Calculated properties

- a free-standing (001) film of 6 cation layers cut from monoclinic (P21/c) HfO2, 2×1 cell, bare, doped with 1 La for Hf and 1 interstitial H per 53 Å² cell, dopants in the second cation layer: PBEsol on r²SCAN+rVV10 geometries (remark: the same calculation in r2SCAN+rVV10 missed its lab check; includes a lasting rearrangement of the host; includes a move of the H to the surface) E_seg vs. slab center (negative favors segregation) -0.753 eV per La